Cd4SeS3 (P-43m) (wavelength: 405, thickness: 500, diameter: 20, bias: 1.2, gap: HSE06, bands: semilocal) was studied in HSE06, with r2SCAN's spin-orbit correction, where its theoretical bandgap of the photodiode absorber equals 1.90 eV.

The (10$\bar{1}$0) surface plane of Se$_{9}$S (P3$_{1}$21, no. 152) was studied in r2SCAN+rVV10, where its ionisation energy equals 5.39 eV.

TbYSe2 (R-3m) was studied in PBEsol with the coupling to phonons, where its Sommerfeld coefficient equals 7.88 mJ/(mol K²).

Within r2SCAN, of the electrons alone, at long wavelengths, Mg$_{3}$TaON$_{3}$ (R3m, no. 160) is found to have a refractive index anisotropy (Δn) of 0.148 and a refractive index (RI) of 2.673.